* bixbyite-type In2O3(111) with 5.1 HBr per nm² adsorbed on the clean surface, surface area of 1.78 nm² per cell: r2SCAN+rVV10 (remark: a rebuilt layer, which a real surface needn't reach; from a provisional projection) initial-state average ICOHP of the back bonds to In left unbroken, for surface O that gains 1 added H neighbours -4.06 eV, mean ICOHP of the intact O–In back bonds after modification, for surface O bonded to 1 added H -3.02 eV
* InP(110) slab, initially bare, with H surface coverage of 12.2 atoms per square nanometre, surface area of 1.47 nm² per cell: r2SCAN+rVV10 (remark: a rebuilt layer, which a real surface needn't reach; from a provisional projection) average ICOHP of uncleaved phosphorus–indium back bonds before the surface is modified (raised surface P with 3 added H attached) -5.07 eV, mean post-modification ICOHP of the unbroken back bonds to indium for a lifted surface phosphorus atom bonded to 3 of the added hydrogen atoms -3.23 eV